| compound | system | method | remark | result |
|---|---|---|---|---|
| tetragonal (P42/nmc) Hf0.5Zr0.5O2 with Ho on 18.8% of the cation sites and compensating vacancies on 4.69% of the O sites | stress-free, one quasi-random Hf13Zr13Ho6O61 cell | PBEsol | the same calculation in r2SCAN+rVV10 missed its lab check; the tetragonal cell is distorted, and is tetragonal only on average; nearer to cubic than to tetragonal | one third of the trace of the static dielectric tensor at fixed strain 31.2; lowest principal low-frequency permittivity at constant strain, electronic plus ionic 27.8; intermediate principal static dielectric constant at constant strain 28.3; largest principal low-frequency dielectric constant, clamped (fixed strain) 37.4 |
| Mg/W co-doped tetragonal HfO2 (P42/nmc) with 6.25% Mg and 6.25% W on the cation sites | stress-free, one quasi-random Hf28Mg2W2O64 cell | HSE06 | the same calculation in r2SCAN+rVV10 missed its lab check; the tetragonal cell is distorted, and is tetragonal only on average; linear only in small fields | one third of the trace of the static dielectric tensor at fixed strain 47.6; lowest principal low-frequency permittivity at constant strain, electronic plus ionic 18.1; intermediate principal static dielectric constant at constant strain 42.6; largest principal low-frequency dielectric constant, clamped (fixed strain) 82.2 |
| Hf0.5Zr0.5O2:Al,H (P21/c monoclinic) with 6.25% cation-site Al and 3.12% anion-site H | stress-free, one quasi-random Hf15Zr15Al2O62H2 cell | LDA | - | one third of the trace of the static dielectric tensor at fixed strain 18.0; lowest principal low-frequency permittivity at constant strain, electronic plus ionic 14.9; intermediate principal static dielectric constant at constant strain 18.5; largest principal low-frequency dielectric constant, clamped (fixed strain) 20.5 |
| perovskite SrZrO3 with 1 Zr replaced by Zn and 2 Sr by La in a supercell of 8 formula units | lowest arrangement found, stress-free, space group P1, pseudocubic axes a ≤ b ≤ c, single domain at 0 K and fixed strain | LDA | the same calculation in r2SCAN+rVV10 missed its lab check; the cell is polar, so this may be a frozen ferroelectric's response | orientationally averaged static dielectric constant 31.6; static relative permittivity along the a axis 32.6; static permittivity in the b direction 30.8; static permittivity εc 31.3 |